DFT results

At the PBE level, YCu [Pm-3m] shows a density of states within about 0.2 eV of the Fermi energy of 0.588 states/eV per atom and an avg. Fermi velocity vF of 5.804 10⁵ m/s.

According to r2SCAN, ReC2 [P6_3/mmc] has a density of states within about 0.2 eV of the Fermi energy of 0.375 states/eV per atom.